Calculations on the indium chromium fluoride InCrF6 (R-3) with r2SCAN+U yield a frequency of the highest phonon mode of 661 cm^-1, a highest Γ-point LO phonon wavenumber of 659 cm^-1, a mean phonon frequency of 301 cm^-1, a Debye temperature θD from the average phonon frequency of 577 K, a width of the widest forbidden frequency range between phonon bands of 55 cm^-1 and a vibrational energy at 0 K of 55.9 meV atom⁻¹.
With r2SCAN+rVV10, we obtain for the strontium calcium telluride Sr5Ca3Te8 (R-3m) a frequency of the highest phonon mode of 206 cm^-1, a highest Γ-point LO phonon wavenumber of 206 cm^-1, a mean phonon frequency of 108 cm^-1, a Debye temperature θD from the average phonon frequency of 207 K, a width of the widest forbidden frequency range between phonon bands of 0 cm^-1 and a vibrational energy at 0 K of 20.1 meV atom⁻¹.